compound, system, method, remark, result
bare TiN(100) surface, "reaction Ru(dmbd)(CO)3 → Ru(CO)3* + dmbd* (Ru(dmbd)(CO)3 = tricarbonyl(2,3-dimethylbutadiene)ruthenium) at a full inhibitor layer of pyridine (bound by pyridine → C5H4N* + ½ H2; 4.5 per nm²), 1.78 nm² periodic slab, gas held at 10 Pa", transition-state theory on optB88-vdW//r2SCAN+rVV10, "not checked against measurements; from a constrained structure, not a true saddle; its electronic state is in doubt; with estimated vibrations", "Ea(from adsorbed state, 250 °C) in the Arrhenius rate law 5.95 eV; common logarithm of the forward reaction rate coefficient (per second, from the adsorbed state) at 250 °C -46.2"
OH-terminated amorphous Al2O3 (7.2 OH nm⁻²), "reaction AsH3 → AsH2* + H* (with the H going to the surface's O), 1.11 nm² periodic slab, gas held at 10 Pa", transition-state theory on rev-vdW-DF2//r2SCAN+rVV10, this method missed its lab check on sticking probabilities; a lower path may exist; one patch of a glass that a learned potential made; the slab has a lower form, "Ea(from adsorbed state, 250 °C) in the Arrhenius rate law 1.18 eV; common logarithm of the forward reaction rate coefficient (per second, from the adsorbed state) at 250 °C 1.2; log10 of the reverse rate constant in s⁻¹ at 250 °C 5.8; lg(rf / s⁻¹) per site, reverse reaction excluded, T = 250 °C -7.2"
clean (110) surface of tungsten, "reaction HfCpCl3 → C5H4Cl3Hf* + H* (by C-H scission; HfCpCl3 = trichloro(cyclopentadienyl)hafnium) at a full inhibitor layer of bis(dimethylamino)dimethylsilane (bound by SiMe2(NMe2)2 → SiC4H12N* + C2H6N*; 1.3 per nm²), 1.48 nm² periodic slab, gas held at 10 Pa", transition-state theory on r2SCAN+rVV10, "not checked against measurements; the inhibitors move aside, over an unknown barrier; with estimated vibrations", "Ea(from adsorbed state, 250 °C) in the Arrhenius rate law 1.34 eV; log10 of the attempt frequency for reaction from the adsorbed state in s⁻¹ at 250 °C 12.2; common logarithm of the forward reaction rate coefficient (per second, from the adsorbed state) at 250 °C -0.7; log10 of the reverse rate constant in s⁻¹ at 250 °C 4.0; log10 γ (γ = reaction probability per collision) at 250 °C -14.0"
clean (110) surface of molybdenum, "reaction [O]* + MoO2Cl2 → Cl* + [O]MoO2Cl* at a full inhibitor layer of butanoic acid (bound by nPrCOOH → C4H7O* + O* + ½ H2; 3.9 per nm²), 1.54 nm² periodic slab, gas held at 10 Pa", transition-state theory on r2SCAN+rVV10, not checked against measurements; with estimated vibrations, "Ea(from adsorbed state, 400 °C) in the Arrhenius rate law 0.73 eV; log10 of the attempt frequency for reaction from the adsorbed state in s⁻¹ at 400 °C 13.2; common logarithm of the forward reaction rate coefficient (per second, from the adsorbed state) at 400 °C 7.8; log10 of the reverse rate constant in s⁻¹ at 400 °C 3.8; lg(rf / s⁻¹) per site, reverse reaction excluded, T = 400 °C 3.5"
amorphous SiO2 with 4.1 OH per nm², "reaction O-[C3H9Si]* + MoF6 → O-MoF5* + [C3H9Si]F at a full inhibitor layer of (dimethylamino)trimethylsilane (bound by SiMe3(NMe2) + H* → SiC3H9* + C2H7N; 2.8 per nm²), 1.45 nm² cell, gas at 10 Pa", transition-state theory on r2SCAN+rVV10, not checked against measurements; one patch of a glass that a learned potential made; the slab has a lower form; with estimated vibrations, "Ea(from adsorbed state, 400 °C) in the Arrhenius rate law 1.72 eV; log10 of the attempt frequency for reaction from the adsorbed state in s⁻¹ at 400 °C 12.4; common logarithm of the forward reaction rate coefficient (per second, from the adsorbed state) at 400 °C -0.5; log10 of the reverse rate constant in s⁻¹ at 400 °C -0.9; log10 γ (γ = reaction probability per collision) at 400 °C -14.2"
bare Ru(0001), "reaction Ru(EtCp)2 → C14H17Ru* + H* (by C-H scission; Ru(EtCp)2 = bis(ethylcyclopentadienyl)ruthenium) at a full inhibitor layer of acetic acid (bound by AcOH → C2H3O2* + ½ H2; 7.6 per nm²), 1.57 nm² cell, gas at 10 Pa", transition-state theory on rev-vdW-DF2//r2SCAN+rVV10, "not checked against measurements; from a constrained structure, not a true saddle; the inhibitors move aside, over an unknown barrier; with estimated vibrations", "Ea(from adsorbed state, 250 °C) in the Arrhenius rate law 3.50 eV; common logarithm of the forward reaction rate coefficient (per second, from the adsorbed state) at 250 °C -20.9; log10 γ (γ = reaction probability per collision) at 250 °C -36.2"
OH-terminated amorphous HfO2 (6.7 OH nm⁻²), "reaction [C4H10O3P]H* + Hf(MeCp)2Me(OMe) → [C4H10O3P]Hf(MeCp)2(OMe)* + CH4 (Hf(MeCp)2Me(OMe) = methoxo(methyl)bis(methylcyclopentadienyl)hafnium) at a full inhibitor layer of butylphosphonic acid (bound by BuPO3H2 + OH* → PC4H10O3* + H2O; 3.3 per nm²), 1.19 nm² periodic slab, gas held at 10 Pa", transition-state theory on rev-vdW-DF2//r2SCAN+rVV10, not checked against measurements; one patch of a glass that a learned potential made; with estimated vibrations, "Ea(from adsorbed state, 250 °C) in the Arrhenius rate law 0.95 eV; common logarithm of the forward reaction rate coefficient (per second, from the adsorbed state) at 250 °C 3.1; log10 γ (γ = reaction probability per collision) at 250 °C -8.9"
amorphous Si3N4 surface with 4.3 NH2 nm⁻² and 4.3 NH nm⁻², "reaction PhCOOH → C7H5O2* + H* (by O-H scission, opening one of the surface's Si-N bonds; PhCOOH = benzoic acid), 1.16 nm² periodic slab, gas held at 10 Pa", transition-state theory on optB88-vdW//r2SCAN+rVV10, r2SCAN+rVV10 missed its lab check on sticking probabilities; its edge-sharing tetrahedra may be unusually reactive; one patch of a glass that a learned potential made; the saddle covers only part of the step; the slab has a lower form; with estimated vibrations, "Ea(from adsorbed state, 250 °C) in the Arrhenius rate law 0.57 eV; common logarithm of the forward reaction rate coefficient (per second, from the adsorbed state) at 250 °C 7.3; log10 of the reverse rate constant in s⁻¹ at 250 °C 5.9; lg(rf / s⁻¹) per site, reverse reaction excluded, T = 250 °C 4.3"